Computed values

Crystal; Space group; Functional; Structural energy difference relative to the Cm form [meV/atom]
MgZnO₂ (magnesium zinc oxide); R3̄m; DFT (PBE); 41.14